zirconium carbide (space group F4̄3m) (in the SnC lattice) was studied in HSE06, where its calculated band gap equals 1.13 eV.